α-cristobalite SiO2(101) with 4.9 F per nm², ligand transfer F* + Htfac → tfac* + HF (tfac = trifluoroacetylacetonate), which hands tfac to a top Si atom (originally bonded to 3 O and 1 F), 1.63 nm² cell by transition-state theory on ωB97M-V//r2SCAN+rVV10 (remark: r2SCAN+rVV10 missed its lab check on barriers; the products lie above the transition state) -> log10 of the gas-surface reaction rate per open site in s⁻¹ at 1 Torr and 150 °C, gas phase as the initial state -8.7, log10 of the gas-surface reaction rate per open site in s⁻¹ at 1 Torr and 250 °C, gas phase as the initial state -7.1, log10 of the gas-surface reaction rate per open site in s⁻¹ at 1 Torr and 350 °C, gas phase as the initial state -6.1, log10 k (k in s⁻¹) at 150 °C, starting from the adsorbed state -2.5, log10 k (k in s⁻¹) at 250 °C, starting from the adsorbed state 0.2, log10 k (k in s⁻¹) at 350 °C, starting from the adsorbed state 2.0
OH-covered a-InGaZnO4 with 6.9 OH sites per nm², reaction O-H* + SiHCl3 → O-SiHCl2* + HCl (first ligand exchange), computational cell spanning 1.16 nm^2 by transition-state theory on r2SCAN+rVV10 (remark: this method missed its lab check on barriers; a higher saddle may lie on the way; one patch of a glass that a learned potential made) -> common logarithm of the reaction rate in s⁻¹ per open site under 1 Torr of reactant gas at 300 °C 3.0, common logarithm of the reaction rate in s⁻¹ per open site under 1 Torr of reactant gas at 400 °C 2.7
Ge(100)-(2×1) saturated with coadsorbed SH and H (one of each per dimer, SH in a same-side arrangement along the row), etch step (*Ge)2(*GeH)Ge(SH) + HCl(g) → (*Ge)2(*GeH)GeCl + H2S(g) (HCl replacing SH), Ge centre, initial d(Ge–S) = 2.27 Å, d(Ge–Ge) = 2.45, 2.46, 2.51 Å, breaking the bond initially 2.27 Å long, 1.28 nm² cell by transition-state theory on HSE06-D3(BJ)//r2SCAN+rVV10 with a CCSD(T) cluster correction (remark: r2SCAN+rVV10 missed its lab check on barriers) -> log10 of the elementary-step rate per free surface site in s⁻¹ from the gas at p = 1 Torr and T = 25 °C -10.1, log10 of the elementary-step rate per free surface site in s⁻¹ from the gas at p = 1 Torr and T = 250 °C -4.7, log10 of the elementary-step rate per free surface site in s⁻¹ from the gas at p = 1 Torr and T = 600 °C -1.8, log₁₀ of the surface reaction rate constant k (s⁻¹) from the adsorbed state at 25 °C -4.7, log₁₀ of the surface reaction rate constant k (s⁻¹) from the adsorbed state at 250 °C 2.5, log₁₀ of the surface reaction rate constant k (s⁻¹) from the adsorbed state at 600 °C 6.4
otherwise clean InN(10-10), reaction H2O(g) + H* → OH* + H2(g) (exchange with a surface group; the molecule's H atom bonds to the surface group's H atom, and the rest of the molecule stays on the surface) at a surface In atom, 1.61 nm² cell by transition-state theory on HSE06-D3(BJ)//r2SCAN+rVV10 (remark: not checked against measurements) -> common logarithm of the barrier-crossing frequency per free site, in s⁻¹, from the gas at 1 Torr and 400 °C 2.1, common logarithm of the barrier-crossing frequency per free site, in s⁻¹, from the gas at 1 Torr and 550 °C 2.3, common logarithm of the barrier-crossing frequency per free site, in s⁻¹, from the gas at 1 Torr and 700 °C 2.5, log10 k (s⁻¹) for barrier crossing from the adsorbed state, 400 °C 6.3, log10 k (s⁻¹) for barrier crossing from the adsorbed state, 550 °C 7.5, log10 k (s⁻¹) for barrier crossing from the adsorbed state, 700 °C 8.4
H-Si(111) surface with each top Si atom singly terminated, etch step (*Si)GeH2(OH) + H(g) → *Si• + GeH3(OH)(g) (H• breaking the last Ge-Si back bond, from the Ge side), lateral cell size: 1.15 nm² by transition-state theory on HSE06-D3(BJ)//r2SCAN+rVV10 with a ωB97M-V cluster correction (remark: r2SCAN+rVV10 missed its lab check on barriers; a lower path may exist; for an etchant aimed at that atom, though a free one may go elsewhere; semilocal DFT tends to lower or remove radicals' barriers) -> log10 of the elementary-step rate per free surface site in s⁻¹ from the gas at p = 1 Torr and T = 25 °C 0.5, log10 of the elementary-step rate per free surface site in s⁻¹ from the gas at p = 1 Torr and T = 250 °C 2.6, log10 of the elementary-step rate per free surface site in s⁻¹ from the gas at p = 1 Torr and T = 600 °C 3.7
LaF3(0001) facet, ligand transfer F* + SOCl2 → Cl* + SOFCl, which hands Cl to a top La atom (originally bonded to 9 F), in-plane supercell area: 1.33 nm2 by transition-state theory on ωB97M-V//r2SCAN+rVV10 (remark: r2SCAN+rVV10 missed its lab check on barriers; a lower path may exist) -> log10 of the gas-surface reaction rate per open site in s⁻¹ at 1 Torr and 150 °C, gas phase as the initial state -10.9, log10 of the gas-surface reaction rate per open site in s⁻¹ at 1 Torr and 250 °C, gas phase as the initial state -8.6, log10 of the gas-surface reaction rate per open site in s⁻¹ at 1 Torr and 350 °C, gas phase as the initial state -7.0, log10 k (k in s⁻¹) at 150 °C, starting from the adsorbed state -7.6, log10 k (k in s⁻¹) at 250 °C, starting from the adsorbed state -3.7, log10 k (k in s⁻¹) at 350 °C, starting from the adsorbed state -1.0
bare wz-ZnO(10-10) slab, etch step CF3I(g) → CF3 (on 1 O) + I (on 2 Zn) (CF3I breaking its C-I bond), lateral cell size: 1.34 nm² by transition-state theory on r2SCAN+rVV10 (remark: not checked against measurements) -> log10 of the elementary-step rate per free surface site in s⁻¹ from the gas at p = 1 Torr and T = 250 °C -5.3, log10 of the elementary-step rate per free surface site in s⁻¹ from the gas at p = 1 Torr and T = 600 °C -2.5, log₁₀ of the surface reaction rate constant k (s⁻¹) from the adsorbed state at 25 °C -13.4, log₁₀ of the surface reaction rate constant k (s⁻¹) from the adsorbed state at 250 °C -2.2, log₁₀ of the surface reaction rate constant k (s⁻¹) from the adsorbed state at 600 °C 3.7
adsorbate-free α-Al2O3(1-102), etch step *Al + *OH + HF(g) → *Al-F + H2O(g) (HF turning OH into H2O; once the site has reacted with 1 HF), lateral cell size: 1.22 nm² by transition-state theory on RPBE//r2SCAN+rVV10 (remark: not checked against measurements; a lower path may exist; the products lie above the transition state) -> log10 of the elementary-step rate per free surface site in s⁻¹ from the gas at p = 1 Torr and T = 600 °C 2.6, log₁₀ of the surface reaction rate constant k (s⁻¹) from the adsorbed state at 25 °C -0.4, log₁₀ of the surface reaction rate constant k (s⁻¹) from the adsorbed state at 250 °C 5.5, log₁₀ of the surface reaction rate constant k (s⁻¹) from the adsorbed state at 600 °C 8.7